1. orthorhombic FeCo$_2$Ni$_5$ (Pbam, orthorhombic): r2SCAN saturation magnetization 1.36 T, electron spin polarisation at ε$_F$ -68 %
2. orthorhombic La$_2$GdMg$_3$Pt$_2$Au (Amm2, orthorhombic): r2SCAN net magnetization 0.00 Bohr magnetons per atom
3. KRuIO6 (P312): r2SCAN conduction-band effective mass parallel to the ab plane 15 mₑ
4. tetragonal La$_2$ZrRh$_4$As$_3$ (P-4m2, tetragonal): r2SCAN minimum Rh–As interatomic distance 2.48 Å, minimum Zr–Rh interatomic distance 2.62 Å, minimum La–As interatomic distance 3.14 Å
5. orthorhombic Pd$_4$GeP (Pnma, orthorhombic): r2SCAN ρ × λ (worst axis) 26.9 ×10⁻¹⁶ Ω m²
6. monoclinic Ca$_2$Rh$_2$In (C2/c, monoclinic): r2SCAN second-order elastic constant C$_{46}$ 3.2 GPa
7. CuZn6Ga2 (Immm): r2SCAN atomic volume 16.6 Å³ per atom
8. ScNi2Al2 (P4/nmm): r2SCAN minimum Ni–Al interatomic distance 2.33 Å, minimum Sc–Ni interatomic distance 2.87 Å